Calculated properties

[r2SCAN+rVV10] LaAsO3 (space group P21/c, #14): density = 5.71 g/cc, formation energy ΔEcp relative to the most competing phases = 92 meV per atom, atomisation energy per atom = 5.80 eV/atom
[r2SCAN+rVV10] ZrBa6O8 (space group Fm-3m, #225): density = 5.61 g/cc, formation energy ΔEcp relative to the most competing phases = 70 meV per atom, atomisation energy per atom = 5.86 eV/atom
[r²SCAN] Pb3Rh5 (space group Pbam, #55): density = 13.73 g/cc, formation energy ΔEcp relative to the most competing phases = 127 meV per atom, atomisation energy per atom = 4.45 eV/atom, DOS(EF) = 0.61 per eV per atom
[r²SCAN] Ti3SiN (space group Cmcm, #63): density = 4.74 g/cc, formation energy ΔEcp relative to the most competing phases = -37 meV per atom, atomisation energy per atom = 5.98 eV/atom, DOS(EF) = 0.46 per eV per atom
[HSE] Si53B (space group F-43m): density = 2.33 g/cc, formation energy ΔEcp relative to the most competing phases = 25 meV per atom
[r²SCAN] SnLaGe (space group Cmcm, #63): density = 6.64 g/cc, atomisation energy per atom = 4.43 eV/atom, DOS(EF) = 0.464 per eV per atom
[r²SCAN] La16ReO16Se3S8 (space group Cm): density = 5.72 g/cc, formation energy ΔEcp relative to the most competing phases = 166 meV per atom, atomisation energy per atom = 6.36 eV/atom
[r2SCAN+rVV10] MAX-phase GaMn2C: density = 7.11 g/cc, formation energy ΔEcp relative to the most competing phases = -30 meV per atom, atomisation energy per atom = 4.62 eV/atom, DOS(EF) = 0.37 per eV per atom [observed: density = 6.96 g/cm³ (theoretical density from lattice parameters)]
[r²SCAN] LiBeP (space group P4/nmm): density = 1.99 g/cc, atomisation energy per atom = 3.59 eV/atom [observed: density = 1.98 g/cm³ (anti-PbFCl type)]
[r2SCAN+rVV10] GaCd24Hg7Se32 (space group P-43m, #215): density = 6.10 g/cc, formation energy ΔEcp relative to the most competing phases = 20 meV per atom, atomisation energy per atom = 2.57 eV/atom, DOS(EF) = 0.04 per eV per atom
[r²SCAN] CrIn3O6 (space group R-3, #148): density = 6.69 g/cc, formation energy ΔEcp relative to the most competing phases = 17 meV per atom, atomisation energy per atom = 4.75 eV/atom
[GGA-PBEsol] A15 RuCr3 (space group Pm-3n, #223): density = 8.94 g/cc, formation energy ΔEcp relative to the most competing phases = 79 meV per atom, DOS(EF) = 1.42 per eV per atom